## interstitial C at the asymmetric 53° grain boundary (12 -10 -2 3)/(-4 -6 10 13) in hcp Ru, site ranked 50 of 123 from the most stable by a learned potential, 0.77 solute atoms per nm²
r2SCAN results
closest C-Ru approach: 1.98 Å
Bader charge of the C solute: -0.79 e
Voronoi volume of the C solute: 9.5 Å3